Computed values

A sheet of Ge10SiCP12 was studied in SevenNet-l3i5 (machine-learned potential) (remark: doubtful: the reference from which the result counts may be unsound), where its energy of mixing from Ge5SiP6 and Ge5CP6 as such sheets equals -5.848 meV/atom.